First-principles data

| Crystal | Symmetry | System | Theory | Remark | Result |
|---|---|---|---|---|---|
| H<sub>4</sub>MnAs<sub>3</sub>NS<sub>6</sub> | R3 | O replacing N, 1 in 4 | DFT-LDA | - | net spin moment of the cell 19 μB; largest spin moment on one atom 4.558 μB |
| Al<sub>8</sub>NbHf<sub>3</sub> | R3m | neutral antisite Nb on the Al sublattice (site 2 of 4), 48-atom cell, from the pure elements | SG4 | doubtful: it includes the strain energy of another functional's geometry | formation energy 0.51 eV |
| In<sub>2</sub>Cu<sub>6</sub>Au | C2/m | - | DFT-LDA | - | density of states within about 0.4 eV of the Fermi level 0.279 states/eV per atom |
| Sn2Ge2SSe7 | P1 | Al substituting for Ge (next to 6 Se), 1 in 4 | r2SCAN+D3(BJ) | - | substitution energy -1.36 eV |